First-principles data

HSE06 with spin–orbit coupling predicts that p-type conduction in CaIn2O4 (space group #62) has a Seebeck coefficient α for a doping density of 1e+18/cm³ at 900 K of 865 μV/K, a Seebeck coefficient α for a doping density of 1e+19/cm³ at 900 K of 667 μV/K, a Seebeck coefficient α for a doping density of 1e+20/cm³ at 900 K of 469 μV/K and a Seebeck coefficient α for a doping density of 1e+21/cm³ at 900 K of 270 μV/K.

HSE06 with spin–orbit coupling predicts that electrons in Sr2Ca(BO3)2 (space group C2/m) has a Seebeck coefficient α for a doping density of 1e+18/cm³ at 900 K of -569 μV/K, a Seebeck coefficient α for a doping density of 1e+19/cm³ at 900 K of -372 μV/K and a Seebeck coefficient α for a doping density of 1e+20/cm³ at 900 K of -185 μV/K.

r2SCAN with spin–orbit coupling gives p-type conduction in Li4TiO4 (space group #63) a Seebeck coefficient α for a doping density of 1e+18/cm³ at 900 K of 900 μV/K, a Seebeck coefficient α for a doping density of 1e+19/cm³ at 900 K of 702 μV/K, a Seebeck coefficient α for a doping density of 1e+20/cm³ at 900 K of 504 μV/K and a Seebeck coefficient α for a doping density of 1e+21/cm³ at 900 K of 305 μV/K.

HSE06 with spin–orbit coupling predicts that p-type conduction in alpha-PbO2-type ZnF2 has a Seebeck coefficient α for a doping density of 1e+18/cm³ at 900 K of 939 μV/K, a Seebeck coefficient α for a doping density of 1e+19/cm³ at 900 K of 740 μV/K, a Seebeck coefficient α for a doping density of 1e+20/cm³ at 900 K of 542 μV/K and a Seebeck coefficient α for a doping density of 1e+21/cm³ at 900 K of 343 μV/K.

HSE06 with spin–orbit coupling gives p-type conduction in KSrNb2O6F (space group #71) a Seebeck coefficient α for a doping density of 1e+18/cm³ at 900 K of 714 μV/K, a Seebeck coefficient α for a doping density of 1e+19/cm³ at 900 K of 515 μV/K, a Seebeck coefficient α for a doping density of 1e+20/cm³ at 900 K of 318 μV/K and a Seebeck coefficient α for a doping density of 1e+21/cm³ at 900 K of 129 μV/K.

HSE06 with spin–orbit coupling gives p-type conduction in Al2Te5 (space group #87) a Seebeck coefficient α for a doping density of 1e+18/cm³ at 900 K of 739 μV/K, a Seebeck coefficient α for a doping density of 1e+19/cm³ at 900 K of 541 μV/K, a Seebeck coefficient α for a doping density of 1e+20/cm³ at 900 K of 343 μV/K and a Seebeck coefficient α for a doping density of 1e+21/cm³ at 900 K of 146 μV/K.

HSE06 with spin–orbit coupling gives p-type conduction in SeS2 (space group #5) a Seebeck coefficient α for a doping density of 1e+18/cm³ at 900 K of 688 μV/K, a Seebeck coefficient α for a doping density of 1e+19/cm³ at 900 K of 490 μV/K, a Seebeck coefficient α for a doping density of 1e+20/cm³ at 900 K of 296 μV/K and a Seebeck coefficient α for a doping density of 1e+21/cm³ at 900 K of 128 μV/K.

r2SCAN with spin–orbit coupling gives conduction electrons in antiperovskite Li3OBr a Seebeck coefficient α for a doping density of 1e+18/cm³ at 900 K of -651 μV/K, a Seebeck coefficient α for a doping density of 1e+19/cm³ at 900 K of -454 μV/K, a Seebeck coefficient α for a doping density of 1e+20/cm³ at 900 K of -261 μV/K and a Seebeck coefficient α for a doping density of 1e+21/cm³ at 900 K of -107 μV/K.

HSE06 with spin–orbit coupling gives p-type conduction in YIr4B4 (space group #86) a Seebeck coefficient α for a doping density of 1e+18/cm³ at 900 K of 14 μV/K, a Seebeck coefficient α for a doping density of 1e+19/cm³ at 900 K of 14 μV/K, a Seebeck coefficient α for a doping density of 1e+20/cm³ at 900 K of 14 μV/K and a Seebeck coefficient α for a doping density of 1e+21/cm³ at 900 K of 13 μV/K.

r2SCAN with spin–orbit coupling gives electrons in Mg2TiTa2N6 (space group C2/m) (remark: The undoped crystal's own electrons and holes change the coefficient by 10 μV/K or more up to 10¹⁸ per cm³ at 900 K, and the second set's often at heavier doping and lower temperature too. Those values hang on the gap, and on giving electrons and holes the same relaxation time. r2SCAN usually makes a gap too narrow. HSE06 gives these bands a gap of 1.65 eV) a Seebeck coefficient α for a doping density of 1e+18/cm³ at 900 K of -616 μV/K, a Seebeck coefficient α for a doping density of 1e+19/cm³ at 900 K of -474 μV/K, a Seebeck coefficient α for a doping density of 1e+20/cm³ at 900 K of -286 μV/K and a Seebeck coefficient α for a doping density of 1e+21/cm³ at 900 K of -125 μV/K.

r2SCAN with spin–orbit coupling predicts that conduction electrons in CaCuScTe3 (space group #11) (remark: The undoped crystal's own electrons and holes change the coefficient by 10 μV/K or more up to 10¹⁸ per cm³ at 300 K, up to 10¹⁹ at 600 K and up to 10²⁰ at 900 K, and the second set's often at heavier doping and lower temperature too. Those values hang on the gap, and on giving electrons and holes the same relaxation time. r2SCAN usually makes a gap too narrow. HSE06 gives these bands a gap of 0.70 eV) has a Seebeck coefficient α for a doping density of 1e+18/cm³ at 900 K of -22 μV/K, a Seebeck coefficient α for a doping density of 1e+19/cm³ at 900 K of -89 μV/K, a Seebeck coefficient α for a doping density of 1e+20/cm³ at 900 K of -178 μV/K and a Seebeck coefficient α for a doping density of 1e+21/cm³ at 900 K of -62 μV/K.

HSE06 with spin–orbit coupling gives conduction electrons in InSbS4 (space group #10) a Seebeck coefficient α for a doping density of 1e+18/cm³ at 900 K of -606 μV/K, a Seebeck coefficient α for a doping density of 1e+19/cm³ at 900 K of -426 μV/K, a Seebeck coefficient α for a doping density of 1e+20/cm³ at 900 K of -234 μV/K and a Seebeck coefficient α for a doping density of 1e+21/cm³ at 900 K of -91 μV/K.

HSE06 with spin–orbit coupling gives p-type conduction in SrHfO3 (space group #167) a Seebeck coefficient α for a doping density of 1e+18/cm³ at 900 K of 884 μV/K, a Seebeck coefficient α for a doping density of 1e+19/cm³ at 900 K of 686 μV/K, a Seebeck coefficient α for a doping density of 1e+20/cm³ at 900 K of 488 μV/K and a Seebeck coefficient α for a doping density of 1e+21/cm³ at 900 K of 291 μV/K.

r2SCAN with spin–orbit coupling gives p-type conduction in InGa2N3 (space group #9) (remark: The undoped crystal's own electrons and holes change the coefficient by 10 μV/K or more up to 10¹⁸ per cm³ at 900 K, and the second set's often at heavier doping and lower temperature too. Those values hang on the gap, and on giving electrons and holes the same relaxation time. r2SCAN usually makes a gap too narrow. HSE06 gives these bands a gap of 1.92 eV) a Seebeck coefficient α for a doping density of 1e+18/cm³ at 900 K of 758 μV/K, a Seebeck coefficient α for a doping density of 1e+19/cm³ at 900 K of 574 μV/K, a Seebeck coefficient α for a doping density of 1e+20/cm³ at 900 K of 377 μV/K and a Seebeck coefficient α for a doping density of 1e+21/cm³ at 900 K of 187 μV/K.

HSE06 with spin–orbit coupling predicts that p-type conduction in LiAlSe2 (space group #33) has a Seebeck coefficient α for a doping density of 1e+18/cm³ at 900 K of 707 μV/K, a Seebeck coefficient α for a doping density of 1e+19/cm³ at 900 K of 509 μV/K, a Seebeck coefficient α for a doping density of 1e+20/cm³ at 900 K of 314 μV/K and a Seebeck coefficient α for a doping density of 1e+21/cm³ at 900 K of 138 μV/K.

HSE06 with spin–orbit coupling predicts that electrons in La4N2Te2Se (space group C2/m) has a Seebeck coefficient α for a doping density of 1e+18/cm³ at 900 K of -654 μV/K, a Seebeck coefficient α for a doping density of 1e+19/cm³ at 900 K of -471 μV/K, a Seebeck coefficient α for a doping density of 1e+20/cm³ at 900 K of -273 μV/K and a Seebeck coefficient α for a doping density of 1e+21/cm³ at 900 K of -78 μV/K.